DFT results

| Formula | Space group | Method | Result | lab value |
|---|---|---|---|---|
| AsI3 (arsenous iodide) | P2_1/c | r2SCAN+D4 | formation energy per atom -0.20 eV per atom | AsI3 (R-3): formation enthalpy = -13.7 kcal/mol, or -0.149 eV/atom (298 K) |
| LiNa2BO3 | P2_1/m | r2SCAN | calculated E_gap 4.38 eV | - |